Computed values

C2/m TaAs2(20-1) on P-6m2 InSe(0001), fit 2 by r²SCAN+rVV10 with HSE06 band edges (remark: this method failed a lab check: a barrier's change between two metals on one substrate) => electron barrier 0.334 eV, hole barrier 0.768 eV
P63/mmc PtSn(10-11) on R3c Ag3AsS3(11-20) by r²SCAN+rVV10 with HSE06 band edges (remark: this method failed a lab check: a barrier's change between two metals on one substrate) => electron barrier 1.24 eV, hole barrier 0.538 eV
monoclinic Al$_2$O$_3$(100) with a tetragonal Pd$_4$Se(110) overlayer by r²SCAN+rVV10 with HSE06 band edges (remark: this method failed a lab check: a barrier's change between two metals on one substrate) => electron barrier 2.65 eV, hole barrier 3.98 eV
MoSi$_2$ contact on Ga$_2$AsP(001) by r²SCAN with HSE06 band edges (remark: this method failed a lab check: a barrier's change between two contacts on one III–V crystal; this method failed a lab check: a barrier's change between two nitrides or other such compounds on Si or Ge) => electron barrier 1.13 eV, hole barrier 0.674 eV
Al$_{0.6}$Si$_{0.4}$O$_{1.24}$N$_{0.31}$ on a GaN substrate by r²SCAN with hybrid band edges (remark: a learned potential made the glass; this method failed a lab check: barrier for electrons) => electron barrier 2.97 eV
HfB$_2$ contact on InAlAs$_2$(110) by r²SCAN with HSE06 band edges (remark: this method failed a lab check: a barrier's change between two contacts on one III–V crystal; this method failed a lab check: a barrier's change between two nitrides or other such compounds on Si or Ge) => electron barrier 0.533 eV, hole barrier 0.827 eV
Au(111)/CaF$_2$(111) interface by r²SCAN+rVV10 with HSE06 band edges => electron barrier 4.62 eV
pyrochlore La$_2$Sn$_2$O$_7$(100) with a fcc Pd(100) overlayer by r²SCAN+rVV10 with HSE06 band edges (remark: this method failed a lab check: a barrier's change between two metals on one substrate) => electron barrier 3.14 eV, hole barrier 1.30 eV
P4/nmm TaMoN(001) on F-43m AlSb(100) by r²SCAN+rVV10 with HSE06 band edges (remark: this method failed a lab check: a barrier's change between two metals on one substrate) => electron barrier 1.03 eV, hole barrier 0.529 eV
LaSi contact on Si(001) by r²SCAN with HSE06 band edges => electron barrier 0.222 eV, hole barrier 0.897 eV
rhombohedral MgAl$_2$Se$_4$(0001) with a B2 PrMg(110) overlayer by r²SCAN+rVV10 with HSE06 band edges (remark: this method failed a lab check: a barrier's change between two metals on one substrate; 4f levels left out) => electron barrier -0.106 eV, hole barrier 2.06 eV
tetragonal BaTe$_2$(112) with a cubic LuPd(100) overlayer by r²SCAN+rVV10 with HSE06 band edges (remark: this method failed a lab check: a barrier's change between two metals on one substrate) => electron barrier 0.458 eV, hole barrier 0.622 eV
P63/mmc Zr(0001) on P-6m2 GaSe(0001) by r²SCAN+rVV10 with HSE06 band edges (remark: this method failed a lab check: a barrier's change between two metals on one substrate) => electron barrier 1.32 eV, hole barrier 0.457 eV
antiperovskite K$_3$OI(110) with a cubic CoAl(110) overlayer by r²SCAN+rVV10 with HSE06 band edges (remark: this method failed a lab check: a barrier's change between two metals on one substrate) => electron barrier 1.83 eV, hole barrier 0.526 eV
hexagonal ZnO(11$\bar{2}$0) with a rhombohedral LaCuO$_3$(01$\bar{1}$2) overlayer by r²SCAN+rVV10 with HSE06 band edges (remark: this method failed a lab check: a barrier's change between two metals on one substrate) => electron barrier 0.922 eV, hole barrier 1.60 eV
P4/mbm Nb3Si2(111) on Fm-3m K2O(110) by r²SCAN+rVV10 with HSE06 band edges (remark: this method failed a lab check: a barrier's change between two metals on one substrate) => electron barrier 0.748 eV, hole barrier 2.47 eV